DFT results

Formula & Space group & Theory & Lattice constant a [Å] & Lattice constant c [Å] \\
\hline
Zr3CN2 & P-6m2 & r2SCAN & 3.221 & 16.59 \\